- Sn₃GaIn₂Ag₂ [C222, orthorhombic]: DFT (LDA) (remark: doubtful) DOS within ~0.2 eV of EF 0.344 states/eV per atom
- Ni₄Co₃Pt₃ [P3m1, trigonal]: DFT-PBEsol DOS within ~0.2 eV of EF 1.411 states/eV per atom, electron spin polarization in an energy window around EF -71.11 %, largest local magnetic moment (spin contribution) 1.802 Bohr magnetons
- A15 Mo3Pt [Pm-3n]: LAK DOS within ~0.2 eV of EF 1.109 states/eV per atom
- InCd₃ [Pm3̄m, cubic], (001) biaxial strain, ε = +0.8%: DFT-PBEsol DOS within ~0.2 eV of EF 0.339 states/eV per atom, Fermi velocity averaged over the Fermi surface 14.29 10⁵ m/s, mean in-plane normal stress in the tension-positive convention 0.570 GPa
- LaNi4Pb [Cmmm], on the lattice of LaNi4Ge: DFT-PBEsol DOS within ~0.2 eV of EF 0.590 states/eV per atom
- AlPb₂Mn₅ [I4/mmm, tetragonal]: DFT (LDA) DOS within ~0.2 eV of EF 1.194 states/eV per atom, electron spin polarization in an energy window around EF -26.30 %, largest local magnetic moment (spin contribution) 2.516 Bohr magnetons
- EuPtAl2 [Cmcm]: HSEsol DOS within ~0.2 eV of EF 0.402 states/eV per atom, electron spin polarization in an energy window around EF 14.64 %, largest local magnetic moment (spin contribution) 6.954 Bohr magnetons
- Al₈Au [I4/mmm, tetragonal], (100) biaxial strain, ε = -1.5%: DFT-r2SCAN DOS within ~0.2 eV of EF 0.305 states/eV per atom, elastic strain energy 4.639 meV per atom, mean in-plane normal stress in the tension-positive convention -3.238 GPa
- ZrHg2Sb [I-4m2], -2.4% biaxial strain in the (001) plane: DFT-r2SCAN DOS within ~0.2 eV of EF 0.420 states/eV per atom, Fermi velocity averaged over the Fermi surface 5.070 10⁵ m/s, elastic strain energy 13.18 meV per atom, mean in-plane normal stress in the tension-positive convention -4.232 GPa
- LaZnPb [P63mc]: DFT-HSE06 DOS within ~0.2 eV of EF 0.458 states/eV per atom
- SnZn₆SiNF [F4̄3m, cubic]: DFT-HSE06 (remark: doubtful) DOS within ~0.2 eV of EF 0.214 states/eV per atom
- Fe2Pt7 [P-31m], +1.5% uniaxial strain along [0001]: PBEsol+SOC DOS within ~0.2 eV of EF 0.972 states/eV per atom, largest local magnetic moment (spin contribution) 3.062 Bohr magnetons, max. abs. orbital moment on a single atom 0.100 Bohr magnetons
- Nb₄TiC₄ [I4/m, tetragonal], under uniaxial strain of +2% in the [110] direction: HLE17 DOS within ~0.2 eV of EF 0.489 states/eV per atom
- Al₃CoW₂ [R3̄m, rhombohedral]: MGGAC DOS within ~0.2 eV of EF 0.279 states/eV per atom
- 1T-Nb₂CS₂ [P3̄m1, trigonal]: BEEF-vdW DOS within ~0.2 eV of EF 0.308 states/eV per atom
- SnAgCuAu [Ama2, orthorhombic]: DFT-r2SCAN DOS within ~0.2 eV of EF 0.275 states/eV per atom